Computed values

| formula | symmetry | system | theory | remark | result |
|---|---|---|---|---|---|
| C-doped polar orthorhombic ZrO2 (Pca2₁) with C on 6.25% of cation sites | - | zero pressure, single Zr30C2O64 SQS realization, lowest switching path found with all atoms free to move independently, 32 f.u. | r2SCAN+rVV10 | - | VTS per cation 35.10 Å^3; calculated band gap (at the transition state) 3.7 eV |
| amorphous HfO2 surface bearing 6.7 OH groups per nm² | - | reaction Hf(NMe2)4 → HfC8H24N4(H)* (in which the surface's O-H bond parts, with what it took from the surface in brackets; Hf(NMe2)4 = tetrakis(dimethylamido)hafnium) at a full inhibitor layer of CF3COOH (bound by CF3COOH + OH* → C2O2F3* + H2O; 4.2 per nm²), less one molecule per cell,, A = 1.19 nm², P = 10 Pa | transition-state theory on optB88-vdW//r2SCAN+rVV10 | not checked against measurements; from a constrained structure, not a true saddle; one patch of a glass that a learned potential made; the product can fall back, so it assumes a further step that takes 1 s; with estimated vibrations | lg(r_net / s⁻¹) per site, competing pathways excluded, T = 150 °C -4.4; lg(r_net / s⁻¹) per site, competing pathways excluded, T = 250 °C -7.5; lg(r_net / s⁻¹) per site, competing pathways excluded, T = 350 °C -9.6 |
| InN | P63mc | slip by 1/3[1-100] on (0001), in the glide set, under 2% tensile biaxial strain in the plane | r2SCAN | not checked against measurements | unstable stacking fault energy γ_usf with relaxation only normal to the slip plane 1344 mJ/m²; fraction of the full slip at which the generalized stacking fault energy peaks, relaxed only along the normal 0.5; τ_max (relaxed only along the normal) 20.45 GPa; generalized stacking fault energy (GSFE) at the end of the slip path, relaxed only normal to the fault plane 112 mJ/m² |
| bixbyite indium sesquioxide | - | nickel replacing indium (Ni_{In}), In site type: 6 × O at mean 2.18 Å, spin polarization 0 μB at q = +1 and 1 μB at q = 0 | DD-r2SCAN | a lower electronic state was found; from an extrapolated curve; such barriers missed their lab check, and real ones can be far lower | classical electron-capture energy barrier from the crossing of the configuration-coordinate curves, initial charge +1 0.38 eV |
| bare Cu(111) versus amorphous HfO2 with 6.7 OH per nm² | - | initial uptake of bis(cyclopentadienyl)dimethylhafnium after the inhibitor trimethoxy(propyl)silane (100 Pa; a layer with a one-molecule gap in each cell wherever it stays), precursor at 10 Pa | transition-state theory on optB88-vdW//r2SCAN+rVV10 (no better than guessing on published processes) | r2SCAN+rVV10 missed its lab check on sticking probabilities; first steps on ideal surfaces, not a film's selectivity; one patch of a glass that a learned potential made; the limits are for a further step that takes 1 s or no time; this approach missed its lab check on selectivity | lower bound on the orders of magnitude by which uptake is faster on Cu(111) than on HfO2 at 150 °C -11.8; upper bound for the uptake rate on Cu(111) relative to that on HfO2, as log10, at 150 °C 2.2 |
| 4H-SiC | P63mc | B on C's site next to F on C's site, 4H polytype, charge 0, on the C site with 4 Si at 1.89 Å, atom: F with 2 Si at 1.78 to 1.79 Å, part of the defect | PBEsol ΔSCF on r2SCAN geometries | such values missed their lab check, which had only other elements | F 1s XPS chemical shift vs. F on the C site (q = +1) -0.34 eV |
| gaseous PMe2(hmds) | - | hmds: bis(trimethylsilyl)amido | PBE0-D3(BJ) | - | electric dipole moment 1.12 D; ε_HOMO -6.11 eV; calculated HOMO-LUMO energy gap 5.82 eV; ZPVE 802.0 kJ/mol; S°(298 K) 604 J/(mol K); strongest IR band position (harmonic) 987 1/cm |
| low-density non-crystalline InGaZnO4 (mass density 4.75 g/cm³) | - | O atom (bonded to 2 In and 1 Zn; 1.80 Å from the defect) at interstitial H (charge -1; as a hydroxyl; nearest metals Ga at 2.5 Å, Zn at 2.7 Å, In at 2.8 Å, In at 3.1 Å and In at 3.1 Å) | r2SCAN | not checked against measurements; a learned potential made the glass; metals trap two of the electrons, and in HSE06 such forms are almost never as stable as charge +1; includes a lasting rearrangement of the glass; without the cell's charged background, about 0.2 eV higher per unit of positive charge; with the core hole its sign may differ | initial-state chemical shift of the O 1s binding energy from its mean in the defect-free film 0.08 eV; initial-state O 1s core-level binding energy shift relative to the same atom in the defect-free structure 0.59 eV |